Formula  Space group  System  expt.  Method  Formation energy [eV per atom]
LiPtRhF6  P-31c  -  -  DFT-r2SCAN  -1.82
Ba2NiTaO6  R-3m  -  -  DFT-r2SCAN  -2.75
LaCo12B6  R-3m  -  -  DFT-r2SCAN  -0.24
MnTiCl4  C2/c  -  -  r2SCAN+U  -1.68
Ba2Co2O5  Pmma  -  -  r2SCAN+U  -1.97
Pt2AuB2  P6_3/mmc  nonmagnetic calculation  -  DFT-r2SCAN  0.14
Li5Sn2  R-3m  -  formation enthalpy -282 kJ/mol (δ)  DFT-r2SCAN  -0.44
K2TeCl6  P21/c  -  -  HSEsol  -1.34